Q: What does GGA-PBEsol give for Zr$_5$MoC$_2$N$_4$ (space group P-6m2) (remark: without LO-TO splitting)?
A: The highest Γ-point phonon frequency is 689 cm⁻¹.

Task: estimate the GGA-PBEsol result for ScO$_2$ (scandium dioxide) (space group C2/m) (+3% uniaxial strain along [100]) (remark: without LO-TO splitting).
Answer: highest Γ-point phonon frequency 929 cm⁻¹

Task: estimate the SevenNet-l3i5 (machine-learned potential) result for magnesium hafnium nitride (MgHfN$_2$) (space group R-3m) (remark: without LO-TO splitting).
Answer: highest Γ-point phonon frequency 637 cm⁻¹

Task: estimate the r²SCAN result for Al$_4$PAs$_3$ (space group P-4m2) (remark: without LO-TO splitting).
Answer: highest Γ-point phonon frequency 438 cm⁻¹